Computed values

crystal & space group & case & method & remark & result \\
\hline
Ag$_{2}$CuLi$_{3}$ & Amm2, no. 38 & - & r2SCAN+SOC & doubtful: it includes the strain energy of another functional's geometry & ΔH$_{f}$ -0.1 eV atom⁻¹ \\
Pb$_{2}$SSe$_{2}$Sn (0 1 0) & Imm2, no. 44 & 12.0 Å film & PET-OMAD-S (machine-learned potential) & - & surface energy γ 0.2 J/m² \\
BaBiY (1 0 0) & I4/mmm, no. 139 & 4.9 Å film & r²SCAN & - & average nearest-neighbour interatomic distance 3.313 Å; vertical distance between the film's topmost and bottommost nuclei 3.330 Å; minimum nearest-neighbour distance 3.170 Å \\
AgCrSe$_{3}$Sn & Cmcm, no. 63 & - & PET-OMat-S (machine-learned potential) & - & lowest Γ-point phonon frequency excluding acoustic modes (imaginary reported as negative) 27.78 cm-1 \\
V5CrPd2 & P-4m2 & - & r²SCAN & doubtful: the cells may be in different spin or electronic states, so their differences needn't come from the stated change & mean density of states in a window of roughly ±0.4 eV centred on E$_{F}$ 0.987 states/eV per atom; ΔH$_{mix}$ relative to Cr$_{3}$Pd (Pm$\bar{3}$n) and V$_{3}$Pd (Pm$\bar{3}$n) -73.01 meV/atom \\
FeC6N6H8O2 & C2/m & Si substituting for N (next to 2 C), 1 in 12 & r2SCAN+rVV10 & - & total magnetic moment per cell 9 Bohr magnetons; max. atomic spin moment m$_{s}$ 3.673 Bohr magnetons \\
SSeW & Pnma, no. 62 & two-dimensional crystal, 2 layers & HSE06+D3(BJ) & doubtful & m$_{e}$* 0.61 m_e \\
AlCuScZn & F$\bar{4}$3m, no. 216 & substitutional manganese impurity at the scandium site, 1 in 8 & r²SCAN & doubtful: it includes the strain energy of another functional's geometry & substitutional energy 1.4 eV \\
S$_{4}$SnZn$_{3}$ & P$\bar{4}$3m, no. 215 & - & DFT-LDA & doubtful: the gap is so narrow that the bands may be inverted & harmonic mean of the directional hole effective masses 0.679 m_e \\
HfPt3S8 & C2/m & - & r²SCAN & doubtful: differences from other cells or methods may come from unequal k-meshes, smearings or other settings & harmonic mean of the directional hole effective masses 1.229 m_e \\
Ba3ScHf2O9 & P-3m1 & Sn substituting for Hf, 1 in 4 & HSE & - & mean density of states in a window of roughly ±0.4 eV centred on E$_{F}$ 0.496 states/eV per atom \\
AuPd$_{14}$Zr & P4/mmm, no. 123 & - & HISS & - & mean density of states in a window of roughly ±0.4 eV centred on E$_{F}$ 0.712 states/eV per atom \\
lithium aluminum selenide & I$\bar{4}$2d & - & BEEF-vdW & - & average volume per atom 24 Å3/atom \\
AsClSe & P6$_{3}$mc, no. 186 & two-dimensional crystal, 1 layer & r2SCAN+D4 & doubtful & ionisation energy 7.0 eV \\
GeK$_{2}$MgSe$_{4}$ (1 0 0) & I$\bar{4}$2m, no. 121 & 11.9 Å film & HSE & - & calculated bandgap energy 3.2 eV \\
Mg14NiSn & Amm2 & neutral Mg vacancy (site 4 of 7), 32-atom cell & r²SCAN & - & mean density of states in a window of roughly ±0.4 eV centred on E$_{F}$ 0.377 states/eV per atom \\